Formula	Symmetry	Functional	Remark	Formation energy [eV/atom]
Ta4Nb3	R-3m	SCAN	-	0.00
tetragonal In₂AgTi₂Zr	I4/mmm	PET-OMat-S (machine-learned potential)	-	-0.13
tetragonal Al₂Zn₂Y	I4/mmm	LDA	doubtful: it includes the strain energy of another functional's geometry	-0.45
orthorhombic PtMo₃Ti₄	Pmmm	HSE06	doubtful: it includes the strain energy of another functional's geometry	-0.34
rhombohedral Hf₃STe₅	R3	r2SCAN+D3(BJ)	-	-1.13
Cs2CaZn2Se3S	Cm	PBEsol+D3(BJ)	doubtful: it includes the strain energy of another functional's geometry	-1.23
monoclinic SnSeS	P2/m	rVV10	-	-0.39
monoclinic SnNa₂Cl₅F	Cm	LDA	doubtful: it includes the strain energy of another functional's geometry	-1.69